Simulation summary

According to r2SCAN + SOC, CrMnAlB2 (Amm2) has an orbital moments (spins along [0 1 0.22], Cr) of 0.002 μB, an orbital moments (spins along [0 1 0.22], Mn) of 0.012 μB, an orbital moments (spins along a, Cr) of 0.002 μB and an orbital moments (spins along a, Mn) of 0.011 μB.
According to r2SCAN + SOC, ZnFeGe₄ (I4/mcm) has an orbital moments (spins along c, Fe) of 0.034 μB and an orbital moments (spins along a, Fe) of 0.035 μB.
According to r2SCAN + SOC, GaCo₂La (R3̄m) has an orbital moments (spins along c, Ga) of -0.003 μB and an orbital moments (spins along a, Ga) of 0.004 μB.
According to r2SCAN + SOC, SrMn2As2 (I4/mmm) has an orbital moments (spins along c, Mn) of 0.017 μB and an orbital moments (spins along a, Mn) of 0.015 μB.
At the r2SCAN + SOC level, Pt₂Ni₉Co (P4/mmm) shows an orbital moments (spins along c, Pt) of 0.109 μB and an orbital moments (spins along [110], Pt) of 0.110 μB.
At the r2SCAN + SOC level, Fe₃MoV₄ (Pmmm) shows an orbital moments (spins along c, Mo) of -0.003 μB and an orbital moments (spins along b, Mo) of 0.000 μB.
According to r2SCAN + SOC, TaCrO₄ (C2/m) has an orbital moments (spins along [1 0 0.20], Cr) of -0.030 μB.
At the r2SCAN + SOC level, GaRhFeNb (F4̄3m) shows an orbital moments (spins along c, Fe) of 0.039 μB, an orbital moments (spins along c, Rh) of 0.016 μB, an orbital moments (spins along a, Fe) of 0.039 μB and an orbital moments (spins along a, Rh) of 0.006 μB.
At the r2SCAN + SOC level, IrPtMgO₆ (P3̄1c) shows an orbital moments (spins along [120], Ir) of 0.061 μB, an orbital moments (spins along [120], O) of 0.018 μB, an orbital moments (spins along [1 0 0.82], Pt) of 0.009 μB, an orbital moments (spins along [1 0 0.82], Ir) of 0.033 μB and an orbital moments (spins along [1 0 0.82], O) of 0.017 μB.
At the r2SCAN + SOC level, Ir₇NiFe₄ (P3̄m1) shows an orbital moments (spins along a, Ni) of 0.025 μB.
According to r2SCAN + SOC, Ca2FePt2 (Immm) has an orbital moments (spins along c, Fe) of 0.017 μB and an orbital moments (spins along a, Fe) of 0.047 μB.